Computed values

PBEsol run on L12 TiPd3 [Pm-3m, no. 221] (remark: doubtful: the average over energy may be far from the value at the Fermi level itself, and can even change the other way) finished: average DOS within approximately ±0.4 eV of the Fermi level = 0.841 states/eV per atom
HSE06 run on LaPd5P [P4/mmm, no. 123], Ca(La) defect, 1 in every 4 substituted finished: average DOS within approximately ±0.4 eV of the Fermi level = 0.277 states/eV per atom
optB88-vdW run on Nb3In [P4/mmm, no. 123], Hg(In) defect, 1 in every 8 substituted finished: average DOS within approximately ±0.4 eV of the Fermi level = 0.690 states/eV per atom
r²SCAN+rVV10 run on Ba4CaAl5Sn [P-6m2, no. 187], Bi(Sn) defect, 1 in every 4 substituted finished: average DOS within approximately ±0.4 eV of the Fermi level = 0.290 states/eV per atom